First-principles data

Q: What does TASK on r2SCAN geometries give for ZnO (P63mc) with Re on 2.78% of the Zn sites (1.2×10²¹ cm⁻³) (periodic array of neutral dopants, at the undoped r2SCAN lattice, site symmetry 1, no spin-orbit coupling) (remark: not checked against measurements; another form is close in energy, and other methods may prefer it)?
A: The band centre of the majority-spin Re d states in the conduction band above the VBM is 3.26 eV, the bottom edge of the Re d level (majority spin) in the CB relative to the VBM is 3.22 eV, the E_top(majority-spin Re d, CB) − E_VBM is 3.42 eV, the majority-channel occupation of the conduction-band Re d level is 0.0 % and the rhenium share of the majority-spin Re d band in the conduction band is 57 %.